First-principles data

At the r2SCAN+U level, Ca3Mn2V3O12 (space group Ia-3d) shows a Mn 3d orbital occupancy per atom of 5.1, a DOS-weighted average of E − E_F over occupied Mn 3d states of -4.17 eV, a V 3d orbital occupancy per atom of 3.0, a DOS-weighted average of E − E_F over occupied V 3d states of -5.79 eV, an O 2p orbital occupancy per atom of 5.0 and a DOS-weighted average of E − E_F over occupied O 2p states of -5.31 eV.

According to r2SCAN, Li₈PuS₆ (space group R3̄, rhombohedral) has a Pu 6d orbital occupancy per atom of 2.5, a Pu 5f orbital occupancy per atom of 5.0, a centroid of the occupied Pu 5f PDOS (E_VBM = 0) of -1.26 eV, a S 3p orbital occupancy per atom of 5.1 and a centroid of the occupied S 3p PDOS (E_VBM = 0) of -1.80 eV.